Simulation summary

ZnCuRhTi [F$\bar{4}$3m] by r2SCAN meta-GGA → ε$_2$^inter(0.5 eV) 83, ε$_2$^inter(0.75 eV) 37, ε$_2$^inter(1 eV) 18, ε$_2$^inter(1.25 eV) 12, ε$_2$^inter(1.5 eV) 26, ε$_2$^inter(2 eV) 23
NiPdTaTe3 [P21/m] by r2SCAN+rVV10 → ε$_2$^inter(0.5 eV) 27, ε$_2$^inter(0.75 eV) 15, ε$_2$^inter(1 eV) 12, ε$_2$^inter(1.25 eV) 11, ε$_2$^inter(1.5 eV) 9.4, ε$_2$^inter(2 eV) 12
Zn$_2$AgBa$_2$ [C2/m] by r2SCAN meta-GGA → ε$_2$^inter(3 eV) 4.0, ε$_2$^inter(5 eV) 3.2
PtCu5Au2 [I4/mmm] by r2SCAN meta-GGA → ε$_2$^inter(3 eV) 8.7, ε$_2$^inter(5 eV) 5.4
InZn$_4$Mg [F$\bar{4}$3m] by r2SCAN meta-GGA → ε$_2$^inter(0.5 eV) 188, ε$_2$^inter(0.75 eV) 192, ε$_2$^inter(1 eV) 95, ε$_2$^inter(1.25 eV) 60, ε$_2$^inter(1.5 eV) 32, ε$_2$^inter(2 eV) 14
BiTi [P4/nmm] by r2SCAN+rVV10 → ε$_2$^inter(3 eV) 17, ε$_2$^inter(5 eV) 9.4
Cu$_2$ZrGe$_2$ [I4/mmm] by r2SCAN meta-GGA → ε$_2$^inter(3 eV) 12, ε$_2$^inter(5 eV) 9.2
Zn$_6$AuPd$_2$ [P$\bar{6}$2m] by r2SCAN meta-GGA → ε$_2$^inter(3 eV) 12, ε$_2$^inter(5 eV) 5.1
ZnAuSc [P$\bar{6}$2m] by r2SCAN meta-GGA → ε$_2$^inter(3 eV) 10, ε$_2$^inter(5 eV) 7.7
NbTiB$_4$ [Immm] by r2SCAN meta-GGA → ε$_2$^inter(3 eV) 13, ε$_2$^inter(5 eV) 9.9
Ba2SrGa2Si2 [Immm] by r2SCAN meta-GGA → ε$_2$^inter(3 eV) 14, ε$_2$^inter(5 eV) 6.9
LaAg3 [Cmcm] by r2SCAN meta-GGA → ε$_2$^inter(3 eV) 7.1, ε$_2$^inter(5 eV) 6.3
GaAu$_2$La [P6$_3$/mmc] by r2SCAN meta-GGA → ε$_2$^inter(0.5 eV) 100, ε$_2$^inter(0.75 eV) 42, ε$_2$^inter(1 eV) 21, ε$_2$^inter(1.25 eV) 13, ε$_2$^inter(1.5 eV) 9.9, ε$_2$^inter(2 eV) 11
Cu$_{16}$Mg$_6$Si$_7$ [Fm$\bar{3}$m] by r2SCAN meta-GGA → ε$_2$^inter(3 eV) 19, ε$_2$^inter(5 eV) 5.4
Zn$_{13}$Ti [C2/m] by r2SCAN meta-GGA → ε$_2$^inter(0.5 eV) 121, ε$_2$^inter(0.75 eV) 86, ε$_2$^inter(1 eV) 61, ε$_2$^inter(1.25 eV) 48, ε$_2$^inter(1.5 eV) 38, ε$_2$^inter(2 eV) 29
BaPd2InSn [P4/nmm] by r2SCAN meta-GGA → ε$_2$^inter(0.5 eV) 70, ε$_2$^inter(0.75 eV) 46, ε$_2$^inter(1 eV) 32, ε$_2$^inter(1.25 eV) 22, ε$_2$^inter(1.5 eV) 16, ε$_2$^inter(2 eV) 11
GaMgBaGe$_2$ [I$\bar{4}$m2] by r2SCAN meta-GGA → ε$_2$^inter(0.5 eV) 32, ε$_2$^inter(0.75 eV) 16, ε$_2$^inter(1 eV) 13, ε$_2$^inter(1.25 eV) 15, ε$_2$^inter(1.5 eV) 14, ε$_2$^inter(2 eV) 19
GaZnCa$_2$ [P4/mmm] by r2SCAN meta-GGA → ε$_2$^inter(3 eV) 6.0, ε$_2$^inter(5 eV) 4.7
W$_2$VNb [F$\bar{4}$3m] by r2SCAN meta-GGA → ε$_2$^inter(3 eV) 20, ε$_2$^inter(5 eV) 21
MgRh3Ga2 [P-3m1] by r2SCAN meta-GGA → ε$_2$^inter(0.5 eV) 36, ε$_2$^inter(0.75 eV) 24, ε$_2$^inter(1 eV) 20, ε$_2$^inter(1.25 eV) 20, ε$_2$^inter(1.5 eV) 22, ε$_2$^inter(2 eV) 17
AlMgLa$_2$O$_6$ [R$\bar{3}$] by r2SCAN meta-GGA → ε$_2$^inter(3 eV) 0.16, ε$_2$^inter(5 eV) 0.04
IrBa$_2$SbN [P4/mmm] by r2SCAN+rVV10 → ε$_2$^inter(3 eV) 9.2, ε$_2$^inter(5 eV) 5.7
AlPtBa [P4/nmm] by r2SCAN+rVV10 → ε$_2$^inter(0.5 eV) 33, ε$_2$^inter(0.75 eV) 28, ε$_2$^inter(1 eV) 21, ε$_2$^inter(1.25 eV) 19, ε$_2$^inter(1.5 eV) 18, ε$_2$^inter(2 eV) 16
Ga$_2$CuRhLa [P4/nmm] by r2SCAN meta-GGA → ε$_2$^inter(3 eV) 9.0, ε$_2$^inter(5 eV) 7.0